Simulation summary

Task: estimate the r2SCAN meta-GGA result for V6Rh12Zn (R-3, no. 148).
Answer: interband contribution to ε2 at 3 eV 23 and interband contribution to ε2 at 5 eV 7.5

Task: estimate the r2SCAN meta-GGA result for Y3MnCo8 (R3m).
Answer: site-projected magnetic moment of Mn 3.96 Bohr magnetons

Task: estimate the r2SCAN shifted to the HSE06 gap result for LiTlCaO3 (P21/m, no. 11).
Answer: refractive index in the long-wavelength limit 2.09, electronic part of the relative permittivity (εel) 4.37, optical constant n at 589 nm 2.20, zero-frequency electronic birefringence Δn(0) 0.133, optical birefringence at 589 nm 0.157 and photon energy hν at the 1 per micron onset of direct absorption 2.76 eV

Task: estimate the r2SCAN meta-GGA result for DyMo6S8 Chevrel phase.
Answer: interband contribution to ε2 at 3 eV 14 and interband contribution to ε2 at 5 eV 12